intermetallic HfTa4Nb (space group P-3m1)
functional: r²SCAN
partial DOS of Hf 5d states at EF per eV and Hf atom: 1.14
partial DOS of Ta 5d states at EF per eV and Ta atom: 1.15
partial DOS of Nb 4d states at EF per eV and Nb atom: 1.14

palladium gallium sulfide Pd3Ga2S2 (space group R-3m)
functional: r²SCAN
partial DOS of Pd 4d states at EF per eV and Pd atom: 0.30
partial DOS of Ga 4s states at EF per eV and Ga atom: 0.14
partial DOS of Ga 4p states at EF per eV and Ga atom: 0.15
partial DOS of S 3p states at EF per eV and S atom: 0.34

titanium vanadium indium carbide TiVInC (space group P-6m2)
functional: r²SCAN
partial DOS of Ti 3d states at EF per eV and Ti atom: 0.55
partial DOS of V 3d states at EF per eV and V atom: 0.89
partial DOS of In 5s states at EF per eV and In atom: 0.014
partial DOS of In 5p states at EF per eV and In atom: 0.11
partial DOS of C 2p states at EF per eV and C atom: 0.032

intermetallic Y3Mg3AgGa2 (space group P-62m)
functional: r²SCAN
partial DOS of Y 4d states at EF per eV and Y atom: 0.66
partial DOS of Ag 4d states at EF per eV and Ag atom: 0.023
partial DOS of Ga 4s states at EF per eV and Ga atom: 0.009
partial DOS of Ga 4p states at EF per eV and Ga atom: 0.38

intermetallic Y3Pt2Au (space group P4/mmm)
functional: r²SCAN
partial DOS of Y 4d states at EF per eV and Y atom: 0.59
partial DOS of Pt 5d states at EF per eV and Pt atom: 0.22
partial DOS of Au 5d states at EF per eV and Au atom: 0.090

intermetallic CaCu2Al3 (space group Cmcm)
functional: r²SCAN
partial DOS of Ca 3d states at EF per eV and Ca atom: 0.21
partial DOS of Cu 3d states at EF per eV and Cu atom: 0.048
partial DOS of Al 3p states at EF per eV and Al atom: 0.18

calcium platinum silicide CaPtSi (space group P213)
functional: r²SCAN
partial DOS of Ca 3d states at EF per eV and Ca atom: 0.14
partial DOS of Pt 5d states at EF per eV and Pt atom: 0.084
partial DOS of Si 3p states at EF per eV and Si atom: 0.22

intermetallic SrGa6 (space group P4/mmm)
functional: r²SCAN
partial DOS of Sr 4d states at EF per eV and Sr atom: 0.53
partial DOS of Ga 4s states at EF per eV and Ga atom: 0.037
partial DOS of Ga 4p states at EF per eV and Ga atom: 0.21

intermetallic Zr5Fe2Pt (space group I4/mcm)
functional: r²SCAN
partial DOS of Zr 4d states at EF per eV and Zr atom: 1.09
partial DOS of Fe 3d states at EF per eV and Fe atom: 0.69
partial DOS of Pt 5d states at EF per eV and Pt atom: 0.25

Pr9Sb5O5 (space group P4/n)
functional: r²SCAN+rVV10
partial DOS of Pr 5d states at EF per eV and Pr atom: 0.45
partial DOS of Sb 5s states at EF per eV and Sb atom: 0.003
partial DOS of Sb 5p states at EF per eV and Sb atom: 0.075
partial DOS of O 2p states at EF per eV and O atom: 0.030

SrCaCuSi3 (space group Fmmm)
functional: r²SCAN
partial DOS of Sr 4d states at EF per eV and Sr atom: 0.20
partial DOS of Ca 3d states at EF per eV and Ca atom: 0.12
partial DOS of Cu 3d states at EF per eV and Cu atom: 0.027
partial DOS of Si 3p states at EF per eV and Si atom: 0.12

intermetallic Y2FePt9 (space group P4/mmm)
functional: r²SCAN
partial DOS of Y 4d states at EF per eV and Y atom: 0.19
partial DOS of Fe 3d states at EF per eV and Fe atom: 0.31
partial DOS of Pt 5d states at EF per eV and Pt atom: 0.63

Y3RhPt2AlSn2 (space group Amm2)
functional: r²SCAN
partial DOS of Y 4d states at EF per eV and Y atom: 0.55
partial DOS of Rh 4d states at EF per eV and Rh atom: 0.36
partial DOS of Pt 5d states at EF per eV and Pt atom: 0.16
partial DOS of Al 3p states at EF per eV and Al atom: 0.43
partial DOS of Sn 5s states at EF per eV and Sn atom: 0.015
partial DOS of Sn 5p states at EF per eV and Sn atom: 0.41

intermetallic La3Pd3Zn8 (space group Immm)
functional: r²SCAN
partial DOS of La 5d states at EF per eV and La atom: 1.17
partial DOS of La 4f states at EF per eV and La atom: 0.12
partial DOS of Pd 4d states at EF per eV and Pd atom: 0.14
partial DOS of Zn 3d states at EF per eV and Zn atom: 0.009

Pd4InSn (space group C2/m)
functional: r²SCAN
partial DOS of Pd 4d states at EF per eV and Pd atom: 0.25
partial DOS of In 5s states at EF per eV and In atom: 0.085
partial DOS of In 5p states at EF per eV and In atom: 0.33
partial DOS of Sn 5s states at EF per eV and Sn atom: 0.11
partial DOS of Sn 5p states at EF per eV and Sn atom: 0.40

titanium niobium aluminum carbide TiNbAlC (space group P63mc)
functional: r²SCAN
partial DOS of Ti 3d states at EF per eV and Ti atom: 0.59
partial DOS of Nb 4d states at EF per eV and Nb atom: 0.46
partial DOS of Al 3p states at EF per eV and Al atom: 0.13
partial DOS of C 2p states at EF per eV and C atom: 0.037